Calculations on the reaction O-H* + HfCp(NMe2)3 → O-Hf(C5H5)(NMe2)2* + HNMe2 (HfCp(NMe2)3 = (cyclopentadienyl)tris(dimethylamido)hafnium) at a full inhibitor layer of methanethiol (bound by MeSH + OH* → CH3S* + H2O; 3.3 per nm²) on OH-terminated amorphous HfO2 (6.7 OH nm⁻²) (1.19 nm² cell) with optB88-vdW//r²SCAN+rVV10 (remark: not checked against measurements; a spectator ligand has slipped on or left its metal; one patch of a glass that a learned potential made) yield a ΔE, separated reactants → adsorbed products of -0.69 eV.

Calculations on the reaction O-H* + Hf(NMe2)4 → O-Hf(NMe2)3* + HNMe2 (Hf(NMe2)4 = tetrakis(dimethylamido)hafnium) at a full inhibitor layer of (dimethylamino)trimethylsilane (bound by SiMe3(NMe2) + H* → SiC3H9* + C2H7N; 3.9 per nm²), less one molecule per cell, on amorphous Ta2O5 with 4.7 OH per nm² (1.27 nm² cell) with ωB97M-V//r²SCAN+rVV10 (remark: not checked against measurements; one patch of a glass that a learned potential made; the slab has a lower form) yield a ΔE, separated reactants → adsorbed products of -1.19 eV and a ΔEr for non-interacting reactants going to non-interacting products of -1.11 eV.

With r²SCAN+rVV10//rev-vdW-DF2, we obtain for the elementary step CH3C(N)(O)N* + * → CH3C(N)N* + O* on Cu(111) (remark: not checked against measurements) a ΔE_rxn (species adsorbed separately) of -1.42 eV.

Calculations on the reaction Ir(MeCp)(chd)* + O* → Ir(MeCp)* + cyclo[CH(O)CHCH2CH2CHCH]* on Ir(111) (chd: 1,3-cyclohexadiene) with r²SCAN+rVV10//rev-vdW-DF2 (remark: this method puts whole depositions too far uphill) yield a ΔE_rxn (species adsorbed separately) of -2.83 eV.

With RPBE//rev-vdW-DF2, we obtain for the reaction CH2C* → CH2* + C* on Si-terminated ZrSi2(021) (axes c < a < b) (remark: not checked against measurements) a ΔE_rxn (species adsorbed separately) of -0.34 eV.

Calculations on the reaction BHBr* → BH* + Br* on W(110) with optB88-vdW//rev-vdW-DF2 (remark: not checked against measurements) yield a ΔE_rxn (species adsorbed separately) of -0.93 eV.

With RPBE//r²SCAN+rVV10, we obtain for the reaction SiMe3(NMe2) → SiMe3* + NMe2* (SiMe3(NMe2) = (dimethylamino)trimethylsilane) on O-precovered Ru(0001) (θ = 0.25 ML, hcp hollows, 2×2 structure) (1.01 nm² cell) (remark: not checked against measurements) a reaction energy before product desorption, relative to the separated reactants, with the surface annealed of 0.03 eV.

With RPBE//rev-vdW-DF2, we obtain for the reaction N2H4* + CH3O* → CH3OH* + NH2NH* on N-terminated ε-TaN(10-11) (remark: not checked against measurements) a ΔE_rxn (species adsorbed separately) of 0.24 eV.

With r²SCAN+rVV10//rev-vdW-DF2, we obtain for HN(CH3)2* dissociation to N(CH3)2* + H* on the NiSi(111) surface exposing both Ni and Si (remark: not checked against measurements) a ΔE_rxn (species adsorbed separately) of -0.33 eV.

With rev-vdW-DF2, we obtain for the surface reaction CH3N* → CH2N* + H* on the Si-terminated MnP-type RhSi(011) surface (axes b < a < c) (remark: not checked against measurements) a ΔE_rxn (species adsorbed separately) of -0.09 eV.

Calculations on the reaction Si-O + H2 → Si-H + H-O of one molecule with one Si-O bond in fluorosilicate glass (SiOF) with 7% F (modelled as Si36F8O68) (at one 1.62 Å bond picked for a low transition state, with the attacked Si bonded to 1 F and 3 O, and the leaving O to 2 Si at an angle of 135° to the bond) with rev-vdW-DF2 on r²SCAN+rVV10 geometries (remark: the same calculation in r2SCAN+rVV10 missed its lab check on reaction energies; the glass is a bond-switching model) yield an overall reaction energy from the free gas molecule and guest-free glass to the product (negative if downhill) of 0.75 eV.

With HSE06-D3(BJ)//r²SCAN+rVV10, we obtain for the etch step *Mg + *OH + HBr(g) → *Mg-Br + H2O(g) (HBr turning OH into H2O) on hydroxylated MgO(111), with 13.1 bridging OH per nm² (0.91 nm² cell) (remark: not checked against measurements) a ΣE(isolated products) − ΣE(isolated reactants) of -0.67 eV.

With RPBE//rev-vdW-DF2, we obtain for the reaction CH3NCH* → CH3N* + CH* on Si-terminated HfSi(210) (axes b < c < a) (remark: not checked against measurements) a ΔE_rxn (species adsorbed separately) of -0.90 eV.

Calculations on the reaction Ti(cyclo[CCHCHCHCH])(CH3)2(Cp)* → Ti(CH3)2(Cp)* + cyclo[CCHCHCHCH]* on Al-terminated Al3Ti(110) with rev-vdW-DF2 (remark: this method puts whole depositions too far uphill) yield a ΔE_rxn (species adsorbed separately) of 0.05 eV.

Calculations on the reaction CH3CH2CH2C* → CH3CH2CHC* + H* on Si-terminated Mo3Si(110) with rev-vdW-DF2 (remark: not checked against measurements) yield a ΔE_rxn (species adsorbed separately) of 0.18 eV.

Calculations on the reaction O-H* + SiMe2(C2H4CF3)(NMe2) → O-SiMe2(C2H4CF3)* + HNMe2 (SiMe2(C2H4CF3)(NMe2) = (dimethylamino)dimethyl(3,3,3-trifluoropropyl)silane) on OH-terminated amorphous SiO2 (4.1 OH nm⁻²) (1.45 nm² cell) with optB88-vdW//r²SCAN+rVV10 (remark: not checked against measurements; one patch of a glass that a learned potential made; the slab has a lower form) yield a ΔE, separated reactants → adsorbed products of -1.83 eV, a ΔEr for non-interacting reactants going to non-interacting products of -1.25 eV and a reaction energy for desorption of the gaseous product of 0.58 eV.

With r²SCAN+rVV10//rev-vdW-DF2, we obtain for TiI3* dissociation to TiI2* + I* on the TiN(100) surface exposing both N and Ti (remark: this method puts whole depositions too far uphill) a ΔE_rxn (species adsorbed separately) of 0.45 eV.

With rev-vdW-DF2//r²SCAN+rVV10, we obtain for the reaction H* + H* → H2(g) (recombinative desorption) at neighbouring atoms of two dimers in one row (Ge-H and Ge-H) on otherwise clean Ge0.875Sn0.125(001)-(2×1) strained to the Ge lattice constant (−1.9%) (2.56 nm² cell) (remark: not checked against measurements; a state with two lone dangling bonds may have a lower, spin-polarized form; one random arrangement of the alloy) a ΔE_rxn (separated products) of 0.68 eV, a pre-desorption reaction energy (to adsorbed products) of 0.62 eV and an energy cost of desorbing the gaseous product from the surface of 0.06 eV.

Calculations on the reaction Si-N + HF → Si-F + H-N of one molecule with one Si-N bond in Hf2Si2O5N2 glass (at one 1.7 Å bond picked as typical, with the attacked Si bonded to 2 O and 2 N, and the leaving N to 3 Si at angles of 122° and 123° to the bond) with r²SCAN on r²SCAN+rVV10 geometries (remark: the same calculation in r2SCAN+rVV10 missed its lab check on reaction energies; a learned potential made the glass; the search is unsure in glasses with a metal; the attacked bond doesn't fully break) yield an overall reaction energy from the free gas molecule and guest-free glass to the product (negative if downhill) of -0.12 eV.

Calculations on the reaction Ir(acac)(CO)* → Ir(CO)* + acac* on Si-terminated IrSi(011) (axes b < a < c) (acac: acetylacetonate) with r²SCAN+rVV10//rev-vdW-DF2 (remark: this method puts whole depositions too far uphill) yield a ΔE_rxn (species adsorbed separately) of 0.29 eV.

With RPBE//r²SCAN+rVV10, we obtain for the reaction C4H10O3P* → C4H10O2P* + O* at a full inhibitor layer of butylphosphonic acid (bound by BuPO3H2 → PC4H10O3* + ½ H2; 5.9 per nm²) on clean Mo(110) surface (1.54 nm² cell) (remark: r2SCAN+rVV10 missed its lab check on layers' densities and losses; other bonds change too; the products may lie far above their lowest places) a reaction energy with products adsorbed of 0.40 eV.

Calculations on the reaction Cl* + H* → HCl(g) (recombinative desorption) at two top atoms that surface each other across a trough (Ga-Cl and N-H) on otherwise unpassivated GaN(10-10) surface (1.32 nm² cell) with r²SCAN+rVV10 (remark: not checked against measurements) yield a ΔE_rxn (separated products) of 2.87 eV.

Calculations on the reaction HfCl4 → HfCl3* + Cl* at a full inhibitor layer of (dimethylamino)trimethylsilane (bound by SiMe3(NMe2) + H* → SiC3H9* + C2H7N; 3.4 per nm²), less one molecule per cell, on OH-terminated amorphous InGaZnO4 (6.9 OH nm⁻²) (1.16 nm² cell) with r²SCAN+rVV10 (remark: not checked against measurements; one patch of a glass that a learned potential made; the slab has a lower form) yield a ΔE, separated reactants → adsorbed products of -1.99 eV.

Calculations on the reaction O-H* + Hf(NMe2)4 → O-Hf(NMe2)3* + HNMe2 (Hf(NMe2)4 = tetrakis(dimethylamido)hafnium) at a full inhibitor layer of aniline (bound by aniline + OH* → C6H6N* + H2O; 2.3 per nm²) on hydroxylated monoclinic ZrO2(-111), with 4.5 bridging OH per nm² (1.33 nm² cell) with ωB97M-V//r²SCAN+rVV10 (remark: not checked against measurements) yield a ΔE, separated reactants → adsorbed products of -1.79 eV and a ΔEr for non-interacting reactants going to non-interacting products of -1.31 eV.